Computed values

[r2SCAN+rVV10] HfO₂(001) (monoclinic, clean surface), Si atom (in H5Si2; bonded to 2 H and Si, and to O of the surface) of reacted Si2H6 (split into H5Si2 (on Hf and O) and H (on Hf)), coverage 0.95 per nm² (remark: the surface is metastable, as it has a lower form; other products may be lower): shortest Si-H bond distance = 1.49 angstrom, longest Si–H bond length = 1.53 angstrom, d(Si–Si) = 2.34 angstrom, adsorbate–substrate bond distance d(Si–O) = 1.65 angstrom, vertical position with respect to the top non-H surface atom prior to adsorption = 1.3 angstrom